Within r2SCAN, an O atom (bonded to 1 In and 2 Ga; 3.02 Å from the defect) at interstitial H (charge +1; as a hydroxyl; nearest metals Ga at 2.4 Å, Zn at 2.5 Å, In at 2.7 Å, Ga at 2.8 Å and In at 3.1 Å) in amorphous-phase InGaZnO4 (remark: such values missed their lab check; a learned potential made the glass) is found to have a ¹⁷O NMR quadrupolar coupling parameter C_Q of 5.35 MHz and an EFG asymmetry parameter η of 0.59.